- low-cristobalite SiO₂(101) (single-silanol coverage: 4.9 nm⁻²), band of the Si-O stretch of OH bonded to Si (mixed with the bend of OH bonded to Si; motion of the slab's own bonds; the lower in wavenumber of 2 such; 2 modes per cell) at the reacting site after the step O-H* + MoOCl4 → O-MoOCl3* + HCl, 1.6 nm² supercell: PBEsol (remark: not checked against measurements; the product may have lower forms; less sure, as it couples to atoms that were held) surface-normal component of the infrared intensity per cell 58 km/mol